First-principles data

Calculations on Mo$_{3}$VS$_{7}$Se (Cm) with PBE+D3(BJ) yield a formation energy per atom of -0.96 eV atom⁻¹. With BLYP, we obtain for AuGaSeTe (R3m) a formation energy per atom of -0.23 eV atom⁻¹. Calculations on CuInNF (R3m) with PET-MAD-S 1.6 (machine-learned potential) (remark: doubtful: it includes the strain energy of another functional's geometry) yield a formation energy per atom of -0.44 eV atom⁻¹. Calculations on NiZn (R$\bar{3}$m) (relaxed from the CuPt structure type) with r2SCAN meta-GGA (remark: doubtful: it includes the strain energy of another functional's geometry) yield a formation energy per atom of -0.12 eV atom⁻¹. Calculations on HfSi$_{2}$CGe$_{2}$ (P3m1) with revPBE yield a formation energy per atom of 0.03 eV atom⁻¹. Calculations on IrCoAl4 (Cmmm) with DFT (PBEsol) yield a formation energy per atom of -0.51 eV atom⁻¹. With DFT (PBE), we obtain for iron(II) oxide (Fm$\bar{3}$m) (initially in the B1 phase) a formation energy per atom of -0.87 eV atom⁻¹. Experimentally, it has a formation enthalpy of -272 kJ/mol, or -1.41 eV/atom (wüstite, 298.15 K, actual composition about Fe0.95O). With AM05, we obtain for PtPd2NiSi4 (Pm) (remark: doubtful: it includes the strain energy of another functional's geometry) a formation energy per atom of -0.64 eV atom⁻¹. With MS2, we obtain for Na$_{2}$LiScCl$_{6}$ (Fm$\bar{3}$m) (remark: doubtful: it includes the strain energy of another functional's geometry) a formation energy per atom of -2.00 eV atom⁻¹. With DFT (PBE), we obtain for Zr3TiO8 (Amm2) a formation energy per atom of -3.25 eV atom⁻¹. With DFT (PBEsol), we obtain for Si2N2O (Cmc21) (remark: doubtful: it includes the strain energy of another functional's geometry) a formation energy per atom of -1.67 eV atom⁻¹. In experiments on it, the formation enthalpy is -887.5 kJ/mol (sinoite, 298.15 K). With DFT (PBEsol), we obtain for ordered ScGa$_{0.5}$Al$_{0.5}$S$_{3}$ (Cm) a formation energy per atom of -1.35 eV atom⁻¹. Calculations on ZrSi$_{2}$C$_{2}$Sn (Imm2) with r2SCAN meta-GGA (remark: doubtful: it includes the strain energy of another functional's geometry) yield a formation energy per atom of 0.12 eV atom⁻¹. With optB88-vdW, we obtain for TiPtS$_{2}$Se$_{2}$ (C2/m) (remark: doubtful: it includes the strain energy of another functional's geometry) a formation energy per atom of -0.81 eV atom⁻¹. With DFT (PBE), we obtain for Sc$_{2}$In$_{2}$BN$_{5}$ (Cm) (remark: doubtful: it includes the strain energy of another functional's geometry) a formation energy per atom of -0.55 eV atom⁻¹. With revTPSS, we obtain for ordered Si$_{0.5}$Sn$_{0.5}$ (C222) (remark: doubtful: it includes the strain energy of another functional's geometry) a formation energy per atom of 0.18 eV atom⁻¹.